Calculated properties

Calculations on barium titanium niobium oxide (Ba₂TiNbO₆) [P4/mmm, no. 123] (uniaxial strain ε = -1% along [100]) with DFT-PBE yield an electronic DOS g(EF) of 0.211 states/eV per atom, an elastic strain energy of 1.192 meV per atom and an applied uniaxial stress (σ > 0 for tension) of -2.638 GPa.

Calculations on the Fe-Co-Mn compound Fe₂CoMn [R3m, no. 160] ((0001) plane strained biaxially by -1.5%) with LAK yield an average DOS within approximately ±0.2 eV of the Fermi level of 0.648 states/eV per atom, a mean Fermi speed of 3.690 10⁵ m/s, an electron spin polarization in an energy window around EF of -45.21 % and a maximum atom-resolved spin moment of 2.903 Bohr magnetons.

Calculations on MgSiO3 [R32] with DFT-PBEsol yield a hole effective mass (harmonic mean over directions) of 2.683 m0, an arithmetic mean of the Voigt and Reuss shear moduli of 129.1 GPa, an isotropic Young's modulus in the Voigt–Reuss–Hill (VRH) scheme of 323.0 GPa, a c11 of 378.3 GPa and a c12 of 150.0 GPa. In experiments on MgSiO3 (bridgmanite, Pnma), the shear modulus is 184.2 GPa. In experiments on MgSiO3 (phase not stated), the Young's modulus is 90 GPa (ceramic).

Calculations on the Sc-Cd-Ag compound ScCd₃Ag₄ [Im3̄m, no. 229] with DFT-PBE yield a cell volume per atom of 19.7 Å³/atom.

With SCAN, we obtain for lead titanium tin oxide (Pb₂TiSnO₆) [P4/mmm, no. 123] a hole effective mass (harmonic mean over directions) of 0.523 m0.

With PET-OMat-S+D3(BJ) (machine-learned potential), we obtain for WMoS₂Se₂ [P3m1, no. 156] (+2% strain along [112̄0], no Poisson relaxation) an elastic strain energy of 4.497 meV per atom and an applied uniaxial stress (σ > 0 for tension) of 3.781 GPa.

Calculations on CuSr₂CBr [P4mm, no. 99] (same cell size and shape as NaSr₂CBr) with DFT-PBE yield an average nearest-neighbor distance ⟨dNN⟩ of 2.458 Å and an average Cu-site bond length (2 nearest neighbors) of 2.559 Å.

With DFT-r2SCAN, we obtain for silver indium antimonide (AgInSb₂) [P6̄m2, no. 187] a cell volume per atom of 26.5 Å³/atom.